We ran HSE06 on interstitial O near the interface of amorphous HfO2 on amorphous In2O3 (0.3 Å into the amorphous HfO2 from interface 2, bonded to 1 Hf + 2 O at charge +2, bonded to 3 Hf at charge -2) (remark: one site in one model; includes a wider rearrangement of the stack; its depth differs with its charge; this method missed its lab check) and found that its transition level above valence band of amorphous In2O3 (0/-2) is 1.79 eV, its transition level below conduction band of amorphous In2O3 (0/-2) is 0.25 eV, its transition level above valence band of amorphous HfO2 (0/-2) is 1.79 eV and its transition level below conduction band of amorphous HfO2 (0/-2) is 3.76 eV.